Computed values

[LDA+SOC] NiFe5 (space group P4/mmm), [001] axis strained by +3%, remaining dimensions unchanged (remark: not the ground state): density of states N(E) averaged over approximately E_F ± 0.2 eV = 0.960 states/eV per atom, highest spin moment of any atom = 2.385 μ_B, max. abs. orbital moment on a single atom = 0.061 μ_B
[HSE06 hybrid DFT] CuZr2As4 (space group P-4m2), +0.75% biaxial strain parallel to (001): density of states N(E) averaged over approximately E_F ± 0.2 eV = 0.166 states/eV per atom, E(ε) − E(0) = 1.317 meV atom⁻¹, half-trace of the in-plane stress tensor (compression negative) = 1.516 GPa
[TM] SnPb (space group Pmna): density of states N(E) averaged over approximately E_F ± 0.2 eV = 0.196 states/eV per atom
[vdW-DF3-opt1] NbSi4C5 (space group I-4): density of states N(E) averaged over approximately E_F ± 0.2 eV = 0.362 states/eV per atom
[rev-vdW-DF2] infinite-layer CuCaO2, -2% strain applied along the [100] axis: density of states N(E) averaged over approximately E_F ± 0.2 eV = 0.177 states/eV per atom, Fermi velocity averaged over the Fermi surface = 6.716 10⁵ m/s, E(ε) − E(0) = 3.810 meV atom⁻¹, applied uniaxial stress (σ > 0 for tension) = -5.077 GPa
[MN12-L] Cd2Au3Si (space group R-3m): density of states N(E) averaged over approximately E_F ± 0.2 eV = 0.383 states/eV per atom
[r2SCAN meta-GGA] Ir5Ag2 (space group I4/mmm): density of states N(E) averaged over approximately E_F ± 0.2 eV = 0.746 states/eV per atom
[DFT (PBEsol)] Ni2LaCaSi4 (space group Amm2), pressurized to 2 GPa: density of states N(E) averaged over approximately E_F ± 0.2 eV = 0.417 states/eV per atom
[DFT-LDA] CrV7 (space group I4/mmm), +3% biaxial strain parallel to (001): density of states N(E) averaged over approximately E_F ± 0.2 eV = 1.658 states/eV per atom, E(ε) − E(0) = 21.54 meV atom⁻¹, half-trace of the in-plane stress tensor (compression negative) = 8.562 GPa
[DFT-LDA] B19 AuCd: density of states N(E) averaged over approximately E_F ± 0.2 eV = 0.296 states/eV per atom, Fermi velocity averaged over the Fermi surface = 12.24 10⁵ m/s
[AM05] CrAu2O2 (space group P-3m1), -0.5% biaxial strain parallel to (0001) (remark: doubtful): density of states N(E) averaged over approximately E_F ± 0.2 eV = 0.513 states/eV per atom
[PBEsol+D3(BJ)] Ag4CuIn (space group P3m1): density of states N(E) averaged over approximately E_F ± 0.2 eV = 0.268 states/eV per atom
[DFT (PBEsol)] ordered PdIn0.5Al0.5 (space group P4/mmm): density of states N(E) averaged over approximately E_F ± 0.2 eV = 0.327 states/eV per atom, Fermi velocity averaged over the Fermi surface = 8.651 10⁵ m/s, VRH shear modulus G = 45.90 GPa, aggregate Young's modulus Y (VRH) = 124.8 GPa, C11 = 189.5 GPa, C12 = 132.5 GPa
[DFT (PBEsol)] TaRhPtPd (space group I-4m2): density of states N(E) averaged over approximately E_F ± 0.2 eV = 0.609 states/eV per atom, Fermi velocity averaged over the Fermi surface = 3.783 10⁵ m/s, VRH shear modulus G = 119.5 GPa, aggregate Young's modulus Y (VRH) = 313.0 GPa, C11 = 367.0 GPa, C12 = 223.3 GPa
[HSE06 hybrid DFT] SnSeTe (space group P-3m1), +3% biaxial strain in the (0001) plane (remark: doubtful): density of states N(E) averaged over approximately E_F ± 0.2 eV = 0.491 states/eV per atom
[SCAN+rVV10] Co3RuZr2 (space group R-3m) (remark: doubtful: the cells may be in different spin or electronic states, so their differences needn't come from the stated change): density of states N(E) averaged over approximately E_F ± 0.2 eV = 1.082 states/eV per atom
[TM] HfIr2Ga (space group I4/mmm), -0.8% biaxial strain in the (001) plane: density of states N(E) averaged over approximately E_F ± 0.2 eV = 0.236 states/eV per atom, Fermi velocity averaged over the Fermi surface = 8.687 10⁵ m/s
[r2SCAN meta-GGA] Mo5Sc (space group C2/m), -1.5% biaxial strain parallel to (001): density of states N(E) averaged over approximately E_F ± 0.2 eV = 0.665 states/eV per atom, E(ε) − E(0) = 9.372 meV atom⁻¹, half-trace of the in-plane stress tensor (compression negative) = -6.238 GPa
[HSE06 hybrid DFT] AgNb5 (space group P4/mmm): density of states N(E) averaged over approximately E_F ± 0.2 eV = 0.750 states/eV per atom
[PBEsol+SOC] Zn2TaSb (space group I-4m2): density of states N(E) averaged over approximately E_F ± 0.2 eV = 0.190 states/eV per atom, Fermi velocity averaged over the Fermi surface = 3.572 10⁵ m/s
[HSE06+D3(BJ)] Nb2HfS6 (space group P-31m): density of states N(E) averaged over approximately E_F ± 0.2 eV = 0.382 states/eV per atom
[r2SCAN meta-GGA] Pt2LaGe2 (space group I4/mmm), fixed LaNi2Ge2 cell: density of states N(E) averaged over approximately E_F ± 0.2 eV = 0.592 states/eV per atom, ħω_p (directional average) = 5.121 eV, unscreened plasma energy in the basal plane = 4.534 eV, intraband plasma energy for polarisation parallel to the c axis = 6.128 eV, ρ_0λ averaged over transport directions = 11.15 10⁻¹⁶ Ω m², ab-plane ρ × λ = 12.71 10⁻¹⁶ Ω m²
[r2SCAN+SOC] NbWMo (space group P3m1): density of states N(E) averaged over approximately E_F ± 0.2 eV = 0.462 states/eV per atom, Fermi velocity averaged over the Fermi surface = 7.544 10⁵ m/s
[DFT-LDA] FeAgSe2 (space group I-42d), fixed AgFeS2 cell: density of states N(E) averaged over approximately E_F ± 0.2 eV = 0.295 states/eV per atom, highest spin moment of any atom = 2.958 μ_B
[r2SCAN meta-GGA] RhNiRu (space group I4mm): density of states N(E) averaged over approximately E_F ± 0.2 eV = 1.250 states/eV per atom, Fermi velocity averaged over the Fermi surface = 3.695 10⁵ m/s, ħω_p (directional average) = 6.816 eV, unscreened plasma energy in the basal plane = 7.141 eV, intraband plasma energy for polarisation parallel to the c axis = 6.114 eV, ρ_0λ averaged over transport directions = 5.060 10⁻¹⁶ Ω m²
[TPSS] CsCl-type iron monosilicide, under biaxial strain of +3% in the (001) plane, other dimensions fixed (remark: doubtful): density of states N(E) averaged over approximately E_F ± 0.2 eV = 0.340 states/eV per atom, Fermi velocity averaged over the Fermi surface = 1.782 10⁵ m/s
[DFT-LDA] MoPt2-type Ni2V: density of states N(E) averaged over approximately E_F ± 0.2 eV = 0.821 states/eV per atom, Fermi velocity averaged over the Fermi surface = 3.663 10⁵ m/s
[DFT (PBEsol)] IrSnTe4 (space group C2/m), +4.5% uniaxial strain along [001], other dimensions held: density of states N(E) averaged over approximately E_F ± 0.2 eV = 0.450 states/eV per atom, E(ε) − E(0) = 19.04 meV atom⁻¹, applied uniaxial stress (σ > 0 for tension) = 4.700 GPa
[SCAN] δ-tungsten mononitride, +2.25% shear, axes [0001] and [1-100]: density of states N(E) averaged over approximately E_F ± 0.2 eV = 0.482 states/eV per atom, Fermi velocity averaged over the Fermi surface = 7.437 10⁵ m/s, E(ε) − E(0) = 2.197 meV atom⁻¹, stress in shear = 3.090 GPa
[HSE06 hybrid DFT] RhW (space group Pmma): density of states N(E) averaged over approximately E_F ± 0.2 eV = 0.592 states/eV per atom, Fermi velocity averaged over the Fermi surface = 5.957 10⁵ m/s
[DFT (PBEsol)] Ga2YGe2 (space group I4/mmm): density of states N(E) averaged over approximately E_F ± 0.2 eV = 0.350 states/eV per atom, ħω_p (directional average) = 7.035 eV, unscreened plasma energy in the basal plane = 8.298 eV, intraband plasma energy for polarisation parallel to the c axis = 3.280 eV, ρ_0λ averaged over transport directions = 10.77 10⁻¹⁶ Ω m², ab-plane ρ × λ = 7.957 10⁻¹⁶ Ω m²
[r2SCAN-L] CuRh2Zr (space group Fm-3m), fixed NbRh2Cu cell: density of states N(E) averaged over approximately E_F ± 0.2 eV = 0.852 states/eV per atom, Fermi velocity averaged over the Fermi surface = 2.776 10⁵ m/s